Computed values

When the indium gallium arsenide In<sub>4</sub>GaAs<sub>5</sub> (I-4) is calculated with hybrid DFT (HSE06), the E<sub>f</sub> is -0.39 eV per atom.
We ran SevenNet-l3i5 (machine-learned potential) on the Cr-Pt-Cu compound CrPt<sub>2</sub>Cu (P4/mmm) and found that its E<sub>f</sub> is -0.27 eV per atom.
We ran PET-OMat-S (machine-learned potential) on the tungsten vanadium tin selenide W<sub>2</sub>VSnSe<sub>8</sub> (P3m1) (remark: doubtful: it includes the strain energy of another functional's geometry) and found that its E<sub>f</sub> is -0.31 eV per atom.
When In<sub>3</sub>Sb<sub>2</sub>Te (P6<sub>3</sub>/mmc) is calculated with DFT (PBEsol), the E<sub>f</sub> is -0.09 eV per atom.
We ran DFT (PBEsol) on the lead cadmium sulfide Pb<sub>3</sub>Cd<sub>2</sub>S<sub>5</sub> (C2/m) and found that its E<sub>f</sub> is -0.52 eV per atom.
When YCrFeCoC (Pmmm) is calculated with DFT (PBEsol), the E<sub>f</sub> is 0.00 eV per atom.
When SiSeS (Pbcm) (Pbcm site ordering, fraction of unlike pairs = 33%) is calculated with rev-vdW-DF2 (remark: doubtful: it relaxed to a cell whose proportions differ from the given one's by over 8%), the E<sub>f</sub> is -0.55 eV per atom.
When Na6H2ClF3 (Cm) is calculated with SevenNet-0 (machine-learned potential), the E<sub>f</sub> is -1.67 eV per atom.
When SbB2N3 (P63/m) is calculated with DFT (LDA) (remark: doubtful: it includes the strain energy of another functional's geometry), the E<sub>f</sub> is -0.38 eV per atom.
We ran revTPSS on Hf4RuAg3 (P4/mmm) and found that its E<sub>f</sub> is -0.14 eV per atom.
We ran BEEF-vdW on C<sub>20</sub>F<sub>18</sub>N<sub>4</sub> (P-1) and found that its E<sub>f</sub> is -0.78 eV per atom.
When C<sub>12</sub>H<sub>18</sub>Cd<sub>2</sub>Cl<sub>4</sub>N<sub>6</sub>S<sub>2</sub> (P-1) is calculated with r²SCAN+D4 (remark: doubtful: it includes the strain energy of another functional's geometry), the E<sub>f</sub> is -0.29 eV per atom.